Computed values

Crystal & Symmetry & System & Theory & Remark & Result \\
\hline
F-covered Si0.5Ge0.5(100) surface (2×1, 1 F on each dimer atom) & - & etch step H(g) → H (on the site's neighbour Si), with the surface's Si-Si parted (the first reaction of H• near the Si-Si back bond of (*Ge)(*GeF)(*Si)SiF), near the site: one Si that starts bonded to Si at 2.35, Si at 2.36, Si at 2.37 and Ge at 2.40 Å, 1.22 nm² cell & RPBE//r²SCAN+rVV10 & not checked against measurements; one random arrangement of the alloy & reaction energy from separated reactants to product -0.88 eV \\
hydroxyl-covered monoclinic HfO2(001) with a bridging OH density of 7.6 × 10¹⁴ cm⁻² & - & Cl atom (in Cl2Hf; bonded to Hf, and to Hf of the surface; accepting an H bond from O) of the adsorbed product of the step O-H* + O-HfCl3* → (O)2HfCl2* + HCl (earlier: HfCl4 binds at O-H and loses Cl as HCl), coverage = 0.95/nm2 & r²SCAN+rVV10 & the product may have lower forms & d(Cl–Hf) 2.50 Å; interatomic distance of the Cl-Hf bond (adsorbate to substrate) 2.77 Å; hydrogen-bond distance to the H of the donor O–H group 2.54 Å; height along the surface normal, measured from the adsorbate-free slab's topmost heavy atom 1.3 Å \\
O-deficient site (V_O) with added S close to the a-HfO2/a-In2O3 interface & - & a-In2O3 side of interface 1, d = 0.6 Å & hybrid DFT (HSE06) & one site in one model; one charge is only metastable; the glass itself may hold the carrier; the passivant doesn't stay bonded at the defect; includes a wider rearrangement of the stack; this method missed its lab check & ε(+6/+4) − E_VBM, a-In2O3 2.26 eV \\
amorphous In-Zn mixed oxide with a molar In-to-Zn ratio of 1:3 & - & In atom (bonded to 4 O; 3.71 Å from the defect) at interstitial H (charge -1; as H on metal; nearest metals Zn at 1.6 Å, Zn at 1.7 Å, Zn at 2.8 Å, Zn at 3.1 Å and Zn at 3.2 Å) & HSE06 on r²SCAN geometries & such values missed their lab check, which had only other elements; a learned potential made the glass; usually not the lowest form at this charge; includes a lasting rearrangement of the glass & ¹¹⁵In NQCC (C_Q) 245 MHz \\
amorphous multicomponent oxide with In, Ga and Zn cations in a mole ratio of 1:3:6 & - & O atom (bonded to 1 Ga and 3 Zn; 3.37 Å from the defect) at an O vacancy with one H 2.9 Å away (charge -1; as H on metal; the missing O was bonded to 1 Ga and 3 Zn; the metals nearest to the vacant site are Zn at 1.7 Å, Ga at 1.7 Å, Zn at 1.7 Å, Zn at 2.6 Å and Zn at 2.9 Å) & HSE06 on r²SCAN geometries & such values missed their lab check; a learned potential made the glass; metals trap two of the electrons, and in HSE06 such forms are almost never as stable as charge +1 & electric quadrupole coupling constant C_Q of the O-17 nucleus -2.78 MHz \\
reaction MoO2(acac)2(g) + 6 SiH4(g) → Mo(s) + 2 CH2CCHCCH(g) + 6 SiO(g) + 15 H2(g) & - & acac: acetylacetonate & ωB97M-V with measured sublimation enthalpies & this method missed its lab check & Δ_rH(298 K) 13.97 eV \\
ordered In0.5Ga0.5As & - & indium recoil atom, CuAu-type ordered zincblende, As_4 first-neighbour shell, 144 atoms, T = 0 K, direction [0.59 -0.24 1] at 47° to the closest bond, passing 1.1 Å from the As atom 4.7 Å ahead, one MD run with a 13.1 eV recoil & PBEsol on r²SCAN geometries & not checked against measurements & highest potential energy of any trajectory frame, referenced to the ideal crystal 9.21 eV \\
wurtzite GaN & P63mc & P on N's site next to P on N's site, charge +1, spin 1/2, about Cs symmetry, nucleus: Ga with 2 N at 1.87 Å and 2 P at 2.23 Å, 2.23 Å from the atom with the most spin & hybrid DFT (HSE06) & this charge is never the stable one & site spin magnetisation (Voronoi-cell integration) 0.052 electrons; local s-channel spin population (PAW-sphere projection) -0.003 electrons; p contribution to the site's PAW-sphere spin magnetisation 0.036 electrons; N_d↑ − N_d↓ in the atom's PAW sphere 0.015 electrons \\
β-Si3N4(10-10) with 4.5 NH2 and 4.5 NH per nm² & - & etch step (*N)3Si(NH2) + HCl(g) → (*N)3SiCl + NH3(g) (HCl replacing NH2), 1.32 nm² cell & HSE06-D3(BJ)//r²SCAN+rVV10 with a CCSD(T) cluster correction & not checked against measurements; a proton is already shared or passed in the adsorbed state & energy of adsorption before reaction (negative = favourable) -1.38 eV \\
CTi & Fm-3m, No. 225 & one N atom captured by the C monovacancy, N in 6-fold Ti coordination & PBEsol on rescaled r²SCAN geometries & not checked against measurements; the lowest interstitial has a host atom off its site, which may take a high barrier to reach; in the undisturbed crystal it would dissolve less, bind to vacancies much more strongly and perhaps move faster & E_b of interstitial N to the vacancy (no ZPE, E_b > 0 for attraction) 3.73 eV; trapping energy of interstitial nitrogen at the vacancy (positive if trapping is favourable, including r2SCAN zero-point energy) 3.73 eV \\
rhodium interstitial in hydrogenated SiCN glass, 21 at.% hydrogen & - & ensemble mean over amorphous models, lowest-energy site in each & DD-PBE0 on r²SCAN geometries & not checked against measurements; the glass is a bond-switching model; the guest binds to a flaw of the glass in some cells & transition level ε(+3/+1) measured from the VBM 0.97 eV; transition level ε(+1/-1) measured from the VBM 1.66 eV \\
Ge vacancy with added 4 H near the interface of pseudomorphic Si0.5Ge0.5 on Si(001) & - & 3.5 angstroms inside the Si0.5Ge0.5 from interface 1 & DFT (r2SCAN) & one site in one model; this method missed its lab check & bond length Ge-H (q = 0) 1.513 Å; harmonic Ge–H stretching wavenumber in charge state 0 2189 cm^-1; Ge-H stretching-mode wavenumber including anharmonicity, charge state 0 2113 cm^-1; harmonic Ge-D bond-stretching wavenumber, charge state q = 0 1559 cm^-1; anharmonic Ge–D stretching-mode wavenumber (q = 0) 1520 cm^-1 \\